{"compound": "CuY2TlO4", "space_group": "R-3m", "method": "DFT-HSE06", "calculated minimum direct energy gap [eV]": 1.67}